Within PBE, Li4MnCo3O8 (R-3m) (-1% biaxial strain in the (0001) plane) is found to have a largest local magnetic moment (spin contribution) of 1.956 μ_B, an energy relative to the unstrained structure of 2.027 meV/atom and an average in-plane stress (σxx + σyy)/2 (tensile > 0) of -3.936 GPa.
Ga3Nb3N8 (Pm) was studied in PBE, where its average volume per atom equals 14.3 Å^3/atom.
MgH2 (Pnma) was studied in PBEsol, where its crystallographic density Dx equals 1.801 g/cm3, its mean nearest-neighbour distance equals 1.987 angstrom, its lattice parameter along the a axis equals 5.275 angstrom, its lattice parameter b equals 3.081 angstrom, its c-axis length equals 5.972 angstrom and its ⟨d⟩ from the Mg site to its 9 NNs equals 2.116 angstrom. In the lab, MgH2 (tetragonal, P42/mnm) shows a density of 1.45 g/cm³ (298 K).
Within Tersoff (force field), Ge5Si9 (R3m) is found to have an incompressibility of 89 GPa.
TlLuTe2 (R-3m) (on the lattice of TlSbTe2) was studied in PBEsol (remark: without LO-TO splitting), where its highest optical phonon frequency at Γ equals 130 cm^-1.
ordered W0.25Mo0.75S2 (P-6m2) (+1% (0001) biaxial strain) was studied in PET-OMat-S+D3(BJ) (machine-learned potential), where its average volume per atom equals 17.8 Å^3/atom.
Within PET-OMAD-S (machine-learned potential), ordered Hf0.75Ti0.25C (Pmmm) (-1% (001) biaxial strain) is found to have an energy relative to the unstrained structure of 3.570 meV/atom and an average in-plane stress (σxx + σyy)/2 (tensile > 0) of -4.950 GPa.
ordered Sn0.25Si0.75C (P-43m) was studied in MACE-MPA-0 (machine-learned potential), where its average volume per atom equals 11.8 Å^3/atom.